{"formula": "Nb4Pt5Ge5", "sg": "P1, triclinic", "case": "neutral Ge vacancy defect (VGe) (4-fold site), 28 atoms per supercell, pure elements as reference", "xc": "DFT (PBEsol)", "remark": "doubtful: it relaxed to a cell whose proportions differ from the given one's by over 8%", "formation energy [eV]": 4.22}